Simulation summary

With r²SCAN, we obtain for Fe<sub>50</sub>Cr<sub>35</sub>B<sub>15</sub> metallic glass (remark: a learned potential made the glass) a harmonic lattice specific heat C<sub>V</sub> at 500 K of 0.495 J/g·K and a harmonic lattice specific heat C<sub>V</sub> at 600 K of 0.502 J/g·K.
With r²SCAN+rVV10, we obtain for a-SnO<sub>2</sub>-Ga<sub>2</sub>O<sub>3</sub>-GeO<sub>2</sub> (molar ratio 64.4:13:22.6) (remark: a learned potential made the glass) a harmonic lattice specific heat C<sub>V</sub> at 100 K of 0.170 J/g·K, a harmonic lattice specific heat C<sub>V</sub> at 150 K of 0.256 J/g·K, a harmonic lattice specific heat C<sub>V</sub> at 200 K of 0.323 J/g·K, a harmonic lattice specific heat C<sub>V</sub> at 250 K of 0.375 J/g·K, a harmonic lattice specific heat C<sub>V</sub> at 300 K of 0.413 J/g·K and a harmonic lattice specific heat C<sub>V</sub> at 400 K of 0.464 J/g·K.
Calculations on a-Si<sub>0.9</sub>Y<sub>0.1</sub>O<sub>0.55</sub>N<sub>0.93</sub> with r²SCAN+rVV10 (remark: a learned potential made the glass) yield an electronic contribution to the dielectric constant of 3.52 and a total static dielectric constant of 7.85.
Calculations on Lu on Ti's site in amorphous TiO2 with HSE (remark: this method failed its lab check; a learned potential made the glass) yield a site-to-site standard deviation of the ε(0/-1) transition level relative to the valence band maximum of 0.27 eV.